KW2O6 [Fm-3m] was studied in r2SCAN meta-GGA, where its direction-averaged CLTE at 300 K (full QHA with r2SCAN) equals 4.6 ppm/°C and its r²SCAN percentage of the remaining modes' thermal expansion offset at 300 K by modes that stiffen with increasing volume equals 5 %. Within r2SCAN meta-GGA, Cu2S [P43212] is found to have a direction-averaged CLTE at 300 K (full QHA with r2SCAN) of 22.1 ppm/°C and a r²SCAN percentage of the remaining modes' thermal expansion offset at 300 K by modes that stiffen with increasing volume of 0.0 %. Within r2SCAN meta-GGA, Ag₇Sn intermetallic [Fm3̄m, #225] is found to have a direction-averaged CLTE at 300 K (full QHA with r2SCAN) of 27.3 ppm/°C, a r²SCAN fraction of the positive part of CTE(300 K) compensated by modes with γi < 0 of 0.0 % and a tensile modulus × squared mean CLTE (300 K, r2SCAN) of 36.8 J/(m³ K²). barium nickel phosphide (BaNi₂P₄) [Immm, #71] was studied in r2SCAN meta-GGA, where its direction-averaged CLTE at 300 K (full QHA with r2SCAN) equals 10.2 ppm/°C and its r²SCAN fraction of the positive part of CTE(300 K) compensated by modes with γi < 0 equals 0.0 %. KCaBi [P4/nmm] was studied in r²SCAN+rVV10, where its direction-averaged CLTE at 300 K (full QHA with r2SCAN) equals 26.4 ppm/°C, its r²SCAN fraction of the positive part of CTE(300 K) compensated by modes with γi < 0 equals 0.0 % and its isentropic pressure derivative of temperature (∂T/∂p)_S at 300 K (vdW-corrected r2SCAN) equals 20.7 K/GPa. Within r²SCAN+rVV10, fully quasi-harmonic, Na2ZnSnS4 [I-42m] is found to have a direction-averaged CLTE at 300 K (full QHA with r2SCAN) of 38.1 ppm/°C. LuLi₄NaSi₂O₈ [Pbcm, #57] was studied in r2SCAN meta-GGA, where its direction-averaged CLTE at 300 K (full QHA with r2SCAN) equals 12.2 ppm/°C, its r²SCAN fraction of the positive part of CTE(300 K) compensated by modes with γi < 0 equals 0.0 % and its thermal expansion mismatch (r2SCAN mean αL at 300 K vs. 17 × 10⁻⁶/K) equals 5.5 ppm/°C. Within r2SCAN meta-GGA, La₃Te₄Br [Pnma, #62] is found to have a direction-averaged CLTE at 300 K (full QHA with r2SCAN) of 4.5 ppm/°C, a r²SCAN fraction of the positive part of CTE(300 K) compensated by modes with γi < 0 of 56 %, a minimum eigenvalue of the thermal expansion tensor at T = 300 K calculated with r2SCAN of -23.7 ppm/°C, a maximum coefficient of linear thermal expansion in any direction at 300 K (r2SCAN) of 20.0 ppm/°C and a r2SCAN linear CTE along the least expanding axis at 300 K of -23.7 ppm/°C. scandium hafnium aluminum carbide (ScHfAl₃C₄) [P6₃mc, #186] was studied in r2SCAN meta-GGA, where its direction-averaged CLTE at 300 K (full QHA with r2SCAN) equals 7.1 ppm/°C and its r²SCAN percentage of the remaining modes' thermal expansion offset at 300 K by modes that stiffen with increasing volume equals 0.0 %. ZnNa₂SiSe₄ [I4̄2m, #121] was studied in r²SCAN+rVV10, fully quasi-harmonic, where its direction-averaged CLTE at 300 K (full QHA with r2SCAN) equals 36.7 ppm/°C. NiSi₂P₃ [Imm2, #44] was studied in r2SCAN meta-GGA, where its direction-averaged CLTE at 300 K (full QHA with r2SCAN) equals 4.3 ppm/°C and its r²SCAN fraction of the positive part of CTE(300 K) compensated by modes with γi < 0 equals 19 %. LaRe4Ge2 [Cmmm] was studied in r2SCAN meta-GGA, where its direction-averaged CLTE at 300 K (full QHA with r2SCAN) equals 5.7 ppm/°C and its r²SCAN fraction of the positive part of CTE(300 K) compensated by modes with γi < 0 equals 3 %.